Calculated properties

According to r²SCAN, LaY$_{14}$In in #38 has a minimum yttrium–indium bond distance d$_{min}$ of 3.30 Å, a minimum lanthanum–yttrium bond distance d$_{min}$ of 3.40 Å and a shortest Y–Y distance of 3.40 Å.

At the r²SCAN level, Ta8WMo2 in C2/m shows a minimum tantalum–molybdenum bond distance d$_{min}$ of 2.71 Å and a minimum tantalum–tungsten bond distance d$_{min}$ of 2.73 Å.

According to r²SCAN, CaHf$_{2}$WO$_{8}$ in #65 has a minimum tungsten–oxygen bond distance d$_{min}$ of 1.90 Å, a minimum hafnium–oxygen bond distance d$_{min}$ of 2.02 Å and a minimum calcium–oxygen bond distance d$_{min}$ of 2.20 Å.

According to r²SCAN, Na$_{2}$HfSe$_{3}$ in #12 has a minimum hafnium–selenium bond distance d$_{min}$ of 2.68 Å and a minimum sodium–selenium bond distance d$_{min}$ of 2.86 Å.

At the r²SCAN+U+rVV10 level, InTi$_{2}$Br$_{8}$ in #12 shows a minimum titanium–bromine bond distance d$_{min}$ of 2.36 Å and a minimum indium–bromine bond distance d$_{min}$ of 2.92 Å.

According to r²SCAN+U, NaLi$_{2}$Ni(CO$_{3}$)(PO$_{4}$) in #4 has a minimum carbon–oxygen bond distance d$_{min}$ of 1.28 Å, a minimum phosphorus–oxygen bond distance d$_{min}$ of 1.53 Å, a minimum lithium–oxygen bond distance d$_{min}$ of 1.93 Å, a minimum nickel–oxygen bond distance d$_{min}$ of 2.02 Å and a minimum sodium–oxygen bond distance d$_{min}$ of 2.30 Å.

According to r²SCAN, Sc$_{2}$FeRu$_{3}$ in #166 has a minimum iron–ruthenium bond distance d$_{min}$ of 2.52 Å and a minimum scandium–ruthenium bond distance d$_{min}$ of 2.93 Å.

According to r²SCAN, BaAg$_{6}$Sn$_{6}$ in #71 has a shortest Sn–Sn distance of 2.91 Å, a minimum silver–tin bond distance d$_{min}$ of 2.94 Å, a shortest Ag–Ag distance of 2.97 Å and a minimum barium–tin bond distance d$_{min}$ of 3.40 Å.

According to r²SCAN, Cm$_{2}$WN$_{4}$ in #70 has a minimum tungsten–nitrogen bond distance d$_{min}$ of 1.87 Å and a d$_{NN}$(Cm–N) of 2.39 Å.

According to r²SCAN+U+rVV10, CuCo$_{2}$Br$_{6}$ in #15 has a minimum copper–bromine bond distance d$_{min}$ of 2.38 Å and a minimum cobalt–bromine bond distance d$_{min}$ of 2.41 Å.

According to r²SCAN, Zr6AuBi in I4/mmm has a shortest Zr–Zr distance of 3.06 Å, a minimum zirconium–gold bond distance d$_{min}$ of 3.07 Å and a minimum zirconium–bismuth bond distance d$_{min}$ of 3.07 Å.

At the r²SCAN+U level, CuZn$_{2}$WO$_{6}$ in #14 shows a minimum copper–oxygen bond distance d$_{min}$ of 1.87 Å, a minimum tungsten–oxygen bond distance d$_{min}$ of 1.89 Å and a minimum zinc–oxygen bond distance d$_{min}$ of 1.98 Å.

According to r²SCAN, LaCoRhSi2 in I-4m2 has a minimum cobalt–silicon bond distance d$_{min}$ of 2.36 Å, a minimum rhodium–silicon bond distance d$_{min}$ of 2.36 Å and a minimum lanthanum–silicon bond distance d$_{min}$ of 3.22 Å.

At the r²SCAN+rVV10 level, RbBi$_{2}$CuBr$_{8}$ in #2 shows a minimum copper–bromine bond distance d$_{min}$ of 2.25 Å, a minimum bismuth–bromine bond distance d$_{min}$ of 2.69 Å and a minimum rubidium–bromine bond distance d$_{min}$ of 3.27 Å.

According to r²SCAN, Ti$_{9}$Se$_{2}$ in #55 has a minimum titanium–selenium bond distance d$_{min}$ of 2.60 Å and a shortest Ti–Ti distance of 2.74 Å.

At the r²SCAN level, KBe2GaF8 in C2/m shows a minimum beryllium–fluorine bond distance d$_{min}$ of 1.47 Å, a minimum gallium–fluorine bond distance d$_{min}$ of 1.87 Å and a minimum potassium–fluorine bond distance d$_{min}$ of 2.72 Å.

At the r²SCAN level, BaIn$_{2}$Sn$_{6}$ in #71 shows a shortest Sn–Sn distance of 2.88 Å, a minimum indium–tin bond distance d$_{min}$ of 3.26 Å and a minimum barium–tin bond distance d$_{min}$ of 3.46 Å.

According to r²SCAN, Zr$_{2}$NbAl in #63 has a minimum zirconium–aluminum bond distance d$_{min}$ of 2.88 Å and a minimum zirconium–niobium bond distance d$_{min}$ of 2.95 Å.

At the r²SCAN+rVV10 level, OsCl$_{2}$F$_{3}$ in #2 shows a minimum osmium–fluorine bond distance d$_{min}$ of 1.85 Å and a minimum osmium–chlorine bond distance d$_{min}$ of 2.18 Å.

At the r²SCAN level, AcPt$_{2}$Si$_{2}$ in #129 shows a minimum platinum–silicon bond distance d$_{min}$ of 2.49 Å and a minimum actinium–silicon bond distance d$_{min}$ of 3.28 Å.

According to r²SCAN, WFeRuZn in #216 has a minimum iron–zinc bond distance d$_{min}$ of 2.60 Å, a minimum tungsten–iron bond distance d$_{min}$ of 2.60 Å and a minimum tungsten–ruthenium bond distance d$_{min}$ of 2.60 Å.

At the r²SCAN level, MgIn$_{9}$Ga$_{2}$ in #123 shows a minimum indium–gallium bond distance d$_{min}$ of 3.24 Å, a shortest In–In distance of 3.24 Å and a minimum magnesium–indium bond distance d$_{min}$ of 3.24 Å.

According to r²SCAN+rVV10, KTmCdBr$_{6}$ in #163 has a minimum thulium–bromine bond distance d$_{min}$ of 2.75 Å, a minimum cadmium–bromine bond distance d$_{min}$ of 2.78 Å and a minimum potassium–bromine bond distance d$_{min}$ of 3.22 Å.

At the r²SCAN level, CaAu2ZnAl in I-4m2 shows a minimum gold–aluminum bond distance d$_{min}$ of 2.59 Å, a minimum gold–zinc bond distance d$_{min}$ of 2.59 Å and a minimum calcium–gold bond distance d$_{min}$ of 3.23 Å.